Ge2Sb2TeI5 (P3m1) by r2SCAN+rVV10 => density 5.36 g/cm^3, ΔE vs. competing phases 17 meV/atom, crystal binding energy relative to isolated atoms 2.60 eV/atom